DFT results

ωB97M-V/SMD//B3LYP-D4 with no outer waters predicts that [Hg(C2H5NO2)(OH)]+ in water (distorted T-shaped, singlet, ligand bound by 1 amine N and 1 carboxyl O, protonated at carboxyl O; ligand, in any protonation state: glycinate) has a Wiberg bond order from Hg to the ligand's amine N of 0.38 and a Wiberg bond order from Hg to hydroxide of 0.49.